First-principles data

At the PET-OMat-S (machine-learned potential) level, NbMnSi2 (space group P21, #4) shows an E_form of -0.4 eV per atom.
At the PBEsol level, FeMnBi2O6 (space group R3, #146) shows an E_form of -1.4 eV per atom.
At the optB88-vdW level, ScZn2Te3H (space group P-6m2) shows an E_form of -0.5 eV per atom.
According to rSCAN, NiSb (space group F-43m, #216) has an E_form of 0.2 eV per atom. As measured, NiSb (NiAs type, P63/mmc) has a formation enthalpy of -66.2 kJ/mol, or -0.343 eV/atom (298 K).
At the r²SCAN level, Mg2Au3 (space group P-3m1, #164) (remark: doubtful: it includes the strain energy of another functional's geometry) shows an E_form of -0.4 eV per atom.
According to PET-OMat-S (machine-learned potential), TaTiSi4 (space group F222, #22) has an E_form of -0.5 eV per atom.
According to r2SCAN+D3(BJ)-ATM, AlCuTe2 (space group Amm2, #38) has an E_form of -0.1 eV per atom.
According to PBE, CdSnN2 (space group R3m) has an E_form of 0.4 eV per atom.